DFT results

AgI2Cl (Cmc21); HSE06; computed band gap 1.7 eV